crystal & symmetry & system & theory & result \\
\hline
Ga₂TeSe₄ & I4/m & phosphorus on the selenium site (P_Se) & r2SCAN+rVV10 with HSE06 band edges & unpaired electrons (charge +1) 0.00; unpaired electrons (charge 0) 1; unpaired electrons (charge -1) 0.00 \\
(100)-oriented YIr₂Si₂ surface & P4/nmm & YIr₂Si₂-terminated, with YIr₂Si₂ beneath & DFT (r2SCAN) & tensile surface stress averaged over directions 2.4 N/m \\